{"formula": "Rh7In3 (110) surface", "sg": "C2/m", "case": "7.7 Å film", "xc": "PET-OMat-S (machine-learned potential)", "specific surface energy [J m-2]": 1.7}
{"formula": "Cd2MnNbO6", "sg": "C2", "xc": "r²SCAN", "remark": "not the ground state", "Debye temperature from elastic constants [K]": 489.1}
{"formula": "NaLiCaBr4", "sg": "Cm", "xc": "PBEsol+D3(BJ)", "mean atomic volume [Å³ per atom]": 26}
{"formula": "W4IrRh3Ni16", "sg": "P-43m", "xc": "GGA-PBEsol", "mean atomic volume [Å³ per atom]": 12}
{"formula": "InAl5As5Sb", "sg": "Cm", "case": "neutral vacancy on the As sublattice (site 1 of 5), 36-atom cell, from the pure elements", "xc": "r²SCAN", "remark": "doubtful", "ΔEf [eV]": 4.2}
{"formula": "Zr5TiZn4", "sg": "P4/mmm", "case": "neutral Ti vacancy, 40-atom cell", "xc": "GGA-PBEsol", "average DOS within approximately ±0.4 eV of the Fermi level [states/eV per atom]": 0.865}
{"formula": "In4P2AsSb", "sg": "P3m1", "case": "neutral vacancy on the In sublattice (next to 3 P and 1 Sb), 32-atom cell, from the pure elements", "xc": "MACE-MPA-0 (machine-learned potential)", "ΔEf [eV]": 2.1}
{"formula": "Ti2GeN (11-20) surface", "sg": "R-3m", "case": "7.5 Å film", "xc": "r²SCAN", "vacuum work function [eV]": 3.4}
{"formula": "Sc2FePt", "sg": "Fm-3m", "case": "Al substituting for Fe, 1 in 8", "xc": "LDA", "remark": "doubtful", "total spin moment ms of the cell [μ_B]": 0.002}
{"formula": "Cu2CdSiS2Se2 (110) surface", "sg": "Fmm2", "case": "5.5 Å film", "xc": "HISS", "EA [eV]": 4.6}
{"formula": "YHf5N6", "sg": "C2/m", "case": "neutral N vacancy (site 2 of 2), 36-atom cell, from the pure elements", "xc": "r²SCAN", "remark": "doubtful", "ΔEf [eV]": 3.7}
{"formula": "MoPt3Ni3", "sg": "P63/m", "xc": "r²SCAN", "a [angstrom]": 7.056, "cell length c [angstrom]": 4.317}
{"formula": "RbCaVI6", "sg": "P312", "xc": "r²SCAN", "mean atomic volume [Å³ per atom]": 46}
{"formula": "AuAlClBr3", "case": "sheet", "xc": "GGA-PBEsol", "remark": "doubtful", "EA [eV]": 3.4}
{"formula": "Ga3AlN2P2", "sg": "R3m", "xc": "LDA", "remark": "doubtful: it includes the strain energy of another functional's geometry", "enthalpy of formation [eV/atom]": -0.4}
{"formula": "NpSe", "sg": "Fm-3m", "case": "(110) surface, 12.1 Å film", "xc": "LDA", "magnetic moment [Bohr magnetons per atom]": 2.1}
{"formula": "MoN", "sg": "P63/mmc", "case": "Zn incorporated on the Mo sublattice (site 1 of 2), 25% Zn", "xc": "MS-PBEl", "average DOS within approximately ±0.4 eV of the Fermi level [states/eV per atom]": 0.262}
{"formula": "SnSbTe3", "sg": "P21/m", "case": "two-dimensional crystal, 2 layers", "xc": "GGA-PBEsol", "vacuum work function [eV]": 4.9}
{"formula": "Ba3Ge4 (100) surface", "sg": "Immm", "case": "10.6 Å film", "xc": "r2SCAN+SOC", "calculated band gap Eg [eV]": 0.0}
{"formula": "Zr2RuZn", "sg": "P4/mmm", "xc": "HISS", "average DOS within approximately ±0.2 eV of the Fermi level [states/eV per atom]": 0.197}
{"formula": "Zr2PbC", "sg": "P63/mmc", "case": "neutral C vacancy, 32-atom cell, from the pure elements", "xc": "r2SCAN+SOC", "remark": "doubtful: it includes the strain energy of another functional's geometry", "ΔEf [eV]": 3.4}
{"formula": "Ga3PAs2 (110) surface", "sg": "C2221", "case": "10.6 Å film", "xc": "HISS+SOC", "remark": "doubtful: it includes the strain energy of another functional's geometry", "specific surface energy [J m-2]": 1.3}
{"formula": "trirutile NiTa2O6", "case": "Te incorporated on the Ta sublattice, 1 in 8", "xc": "r2SCAN-L", "remark": "doubtful: it includes the strain energy of another functional's geometry", "substitution energy [eV]": 7.9}
{"formula": "Ba2AlGa3Se8", "sg": "Pm", "xc": "PET-MAD-S 1.6 (machine-learned potential)", "G_VRH [GPa]": 17.43, "Young's modulus (Voigt–Reuss–Hill average) [GPa]": 43.75, "highest zone-center phonon frequency of the computed cell [cm⁻¹]": 395.2, "enthalpy of mixing ΔH_mix from the Cccm end members BaGa2Se4 and BaAl2Se4 [meV per atom]": 0.505, "Poisson's ratio (Voigt–Reuss–Hill average)": 0.255, "polycrystalline P-wave velocity [km/s]": 3.384}
{"formula": "Hf3TiS4Se4", "sg": "P-3m1", "case": "neutral vacancy on the Se sublattice (next to 3 Ti), 36-atom cell", "xc": "rVV10", "average DOS within approximately ±0.4 eV of the Fermi level [states/eV per atom]": 0.340}
{"formula": "SrMo6S8", "sg": "R-3", "xc": "r²SCAN", "a [angstrom]": 9.289, "cell length c [angstrom]": 11.61, "measured": "a = 9.23, c = 11.47 Å (rhombohedral, hexagonal axes)"}
{"formula": "LaYPS", "sg": "R3m", "xc": "LDA", "average DOS within approximately ±0.4 eV of the Fermi level [states/eV per atom]": 0.366}
{"formula": "Be2Mg4Te3Se2S", "sg": "Cm", "xc": "GGA-PBEsol", "electron effective mass [m₀]": 0.23}
{"formula": "Mn4FePtNi4", "case": "(110) film, about 9 Å thick (on the ordered crystal's own axes), with Pd for the outermost Mn", "xc": "GGA-PBEsol", "vacuum work function [eV]": 4.6}
{"formula": "TiW2", "sg": "I4/mmm", "case": "(101) surface, 11.9 Å film", "xc": "LDA", "average DOS within approximately ±0.2 eV of the Fermi level [states/eV per atom]": 0.921}
{"formula": "Ti3Ir2In3 (10-10) surface", "sg": "P-62m", "case": "6.3 Å film", "xc": "HSE", "average DOS within approximately ±0.2 eV of the Fermi level [states/eV per atom]": 0.453}
{"formula": "EuHg (110) surface", "sg": "Pm-3m", "case": "5.4 Å film", "xc": "r²SCAN", "specific surface energy [J m-2]": 0.7}